{"compound": "tetragonal HgSe (mercuric selenide)", "space_group": "P4_2/mnm, #136", "system": "Ga_Hg defect, substitution level 1/16", "method": "r2SCAN", "unit-cell edge length a [Å]": 7.515, "c-axis lattice parameter [Å]": 4.387, "avg. dopant–NN distance (4 neighbors) [Å]": 2.461, "relative change in volume per atom [%]": -0.640}
{"compound": "MnCo2Al4", "space_group": "R-3m", "method": "HSE06", "electronic DOS in a window of about ±0.4 eV centered on the Fermi energy [states/eV per atom]": 0.279, "largest local magnetic moment (spin contribution) [μ_B]": 3.796}